Simulation summary

crystal	symmetry	system	theory	remark	result
quadruple perovskite ErCu₃Fe₄O₁₂	-	(100) slab, top layer a half layer of Fe, then 2 O, from the bulk band edges	HSE06 hybrid DFT	4f levels left out	ionization potential (IP) 7.37 eV
Ba2InSbSe5	Cmc21	(100) surface, ending in Ba2InSbSe5 over Ba2InSbSe5	r2SCAN+rVV10	-	Ba surface-atom displacement along the outward normal, referenced to the slab center -0.12 angstrom; In surface-atom displacement along the outward normal, referenced to the slab center -0.36 angstrom; Sb surface-atom displacement along the outward normal, referenced to the slab center -0.32 angstrom
orthorhombic Sc₂TeS₂	#71	Sc vacancy defect (VSc)	r2SCAN+rVV10 with HSE06 band edges	further charges may be stable	(+1/-2) thermodynamic transition level above the valence band edge 0.38 eV; (+1/-2) thermodynamic transition level below the conduction band edge 1.14 eV; (-2/-3) thermodynamic transition level above the valence band edge 0.44 eV; (-2/-3) thermodynamic transition level below the conduction band edge 1.08 eV
In2GaPaBr8	P2/m	-	r2SCAN+rVV10	-	convex hull distance ΔE_hull 107 meV atom⁻¹; cohesive energy Ec 3.32 eV/atom; crystallographic density Dx 4.38 g cm⁻³; ΔEf with SOC -1.074 eV/atom
orthorhombic Ca₄Pt	#64	-	r2SCAN+rVV10	-	exfoliation energy 61.7 meV/Å²; energy cost per atom of exfoliating a layer 323 meV atom⁻¹; density of states D(EF) of the free-standing layer 0.74 per eV per atom; work function of the layer 2.82 eV; out-of-plane distance between a layer's outermost nuclei 4.45 angstrom
Sc0.25Zr0.75Ir3B4	P63/m	random alloy	r2SCAN meta-GGA	-	volume 10.9 A^3/atom
monoclinic C₁₂H₆Li₂O₄	#14	Cl substitutional on O (ClO), on the 4e position, fractional coordinates 0.08, 0.04, 0.69	r2SCAN+rVV10 with HSE06 band edges	further charges may be stable	zero-phonon transition energy for hole capture by the q = 0 defect 1.77 eV; relaxation energy for hole capture in charge state 0 0.36 eV; mean phonon energy Eph for capture of a hole by the 0 charge state 138 meV; S (Huang–Rhys, lower bound) for h⁺ capture at q = 0 2.6; classical hole capture barrier (q = 0) 1.39 eV; peak emission energy Eem for hole capture at charge 0 (if radiative) 1.41 eV
tetragonal HfSiO₄	#141	H–F complex (Hᵢ–F_O)	HSE06 hybrid DFT	some electrons of F_O–H_i(-4) may be the host's own; the host may rearrange around F_O(-1)	binding energy Eb (F_O⁻¹ + Hᵢ⁻¹ + 2 e⁻ ⇌ (F_O-Hᵢ)⁻⁴, isolated defects minus complex) 0.32 eV
monoclinic K₂Ni(SO₄)₂·6H₂O	#14	(102̄) slab, top layer a half layer of H, then a half layer of H and H	r2SCAN+U	-	depth of empty surface states below the conduction band minimum 0.21 eV; isotropic surface stress f (tensile positive) 0.4 N/m
alarsite (AlAsO₄)	-	Mo substitutional on As (MoAs), optimal growth conditions for forming the defect	r2SCAN with HSE06 band edges	-	formation energy (charge +1, Fermi level at VBM) -2.61 eV; formation energy (charge 0, Fermi level at VBM) 1.72 eV; formation energy (charge -1, Fermi level at VBM) 8.07 eV
BaₓSr₁₋ₓCu₂O₂ (x = 0.125)	#141	random substitutional alloy	r2SCAN meta-GGA	-	volume 14.8 A^3/atom
Ni2Hf0.5Ta0.5Al	Fm-3m	random alloy	r2SCAN meta-GGA	-	formation energy from the elements -0.56 eV/atom
monoclinic C₁₄H₁₂CoF₂O₆	#14	-	HSE06 hybrid DFT	-	calculated monolayer band gap 4.25 eV
cubic ZnRh₂Se₄	#227	Zn on the Rh site (ZnRh)	r2SCAN with HSE06 band edges	further charges may be stable	acceptor ionization energy (0/-1) 0.52 eV; (0/-1) thermodynamic transition level below the conduction band edge 0.81 eV
AgSbF6	Ia-3	Ge on Sb's site	r2SCAN with HSE06 band edges	further charges may be stable	no. of unpaired electrons for defect charge 0 1; no. of unpaired electrons for defect charge -1 0.00
CuAu2F8	P21/c	(011) surface, ending in F over F, Au and F, from the bulk band edges	HSE06 hybrid DFT	-	EA 6.36 eV
tetragonal AgHg₂AlS₄	#121	Ag on the Hg site (AgHg)	r2SCAN with HSE06 band edges	-	no. of unpaired electrons for defect charge +2 1; no. of unpaired electrons for defect charge +1 0.00; no. of unpaired electrons for defect charge -1 0.00
monoclinic K₂MoO₄	#12	(001) slab, top layer 2 O, then KMo, from the bulk band edges	HSE06 hybrid DFT	-	EA 2.17 eV
LaAsO4	I41/a	Cl on O's site	r2SCAN with HSE06 band edges	-	(+1/-1) thermodynamic transition level above the valence band edge 4.01 eV; (+1/-1) thermodynamic transition level below the conduction band edge 2.26 eV
AlN	-	H substitutional on N (HN), optimal growth conditions for forming the defect	r2SCAN with HSE06 band edges	-	formation energy (charge +2, Fermi level at VBM) -2.80 eV; formation energy (charge +1, Fermi level at VBM) 0.63 eV; formation energy (charge 0, Fermi level at VBM) 3.73 eV; formation energy (charge -1, Fermi level at VBM) 8.61 eV; formation energy (charge -2, Fermi level at VBM) 13.99 eV; formation energy (charge -3, Fermi level at VBM) 19.88 eV
K4SnO4	P-1	(101) surface, ending in K over K and O	r2SCAN meta-GGA	-	K surface-atom displacement along the outward normal, referenced to the slab center -0.08 angstrom
orthorhombic Sr₆Ge₅N₂	#59	(001) slab, top layer 2 Sr, then 2 Ge	r2SCAN meta-GGA	-	isotropic surface stress f (tensile positive) 0.3 N/m
monoclinic InGaZnO₄	#10	H–Sn complex (Hᵢ–Sn_In), ordered alloy	HSE06 hybrid DFT	-	defect magnetic moment μ in the q = +2 state 0 μB
MgSiAsP	Cc	O on P's site	HSE06 hybrid DFT	-	(+1/0) thermodynamic transition level above the valence band edge 1.10 eV; donor ionization energy (+1/0) 0.77 eV; acceptor ionization energy (0/-1) 1.35 eV; (0/-1) thermodynamic transition level below the conduction band edge 0.51 eV